DFT (r2SCAN) run on Tm3Co11B4 (space group P6/mmm) finished: spin polarisation at Fermi level percent without 4f moments = -34